Simulation summary

| compound | symmetry | case | method | valence band maximum below the vacuum level [eV] |
|---|---|---|---|---|
| As2 In5 N2 P1 | R3m | (11-20) slab, 5.9 Å thick | r²SCAN+SOC | 5.18 |
| AgF | P63/mmc | (10-10) surface, 13.2 Å film | HSE06 hybrid DFT | 6.17 |
| Ca1 Se4 Y2 | Imma | (110) slab, 5.8 Å thick | r²SCAN+rVV10 | 5.61 |
| Bi1 Ga1 O3 | P21/c | (001) slab, 15.1 Å thick | mBEEF | 6.09 |
| ScOI | - | sheet | rev-vdW-DF2 | 5.93 |
| NiAs-type MgSe | P63/mmc | (10-10) slab, 10.0 Å thick | DFT-LDA | 6.28 |
| ThNAt | P4/nmm | sheet, 2 layers | HSE06+D3(BJ) | 6.12 |
| Cl3 I1 N1 V1 | - | sheet | DFT-LDA | 6.53 |